Crystal & Symmetry & Theory & ΔE$_{f}$ [eV per atom] \\
\hline
MnNbGe & Pnma, #62 & r²SCAN & -0.4 \\
ThNBr & P4/nmm & r²SCAN+D4 & -2.3 \\